Calculations on K5CaTaP4 in Cc with r2SCAN+rVV10 yield a modulus of the tantalum nuclear quadrupole coupling e²Qq/h of 312 MHz and a Ta NQR frequency ν_NQR (highest line) of 61.5 MHz.